Calculated properties

Task: estimate the HSE06 result for HfBaSb₂O₈ (P3̄m1, No. 164).
Answer: calculated band gap 4.3 eV

Q: What does HSEsol give for purple plague (AuAl₂) (Fm3̄m, No. 225) (-1% (111) biaxial strain)?
A: The calculated band gap is 0.0 eV.
Measurements on unstrained AuAl2 (Fm-3m) find a band gap of 0 eV (a metal, no gap).